{"compound": "Mo2CuAl2B2", "space_group": "Cmmm, No. 65", "method": "r2SCAN meta-GGA", "magnetic moment per atom [μ_B/atom]": 0.00}
{"compound": "CsNa2Li2Cl5", "space_group": "Amm2, No. 38", "method": "r2SCAN meta-GGA", "magnetic moment per atom [μ_B/atom]": 0.00}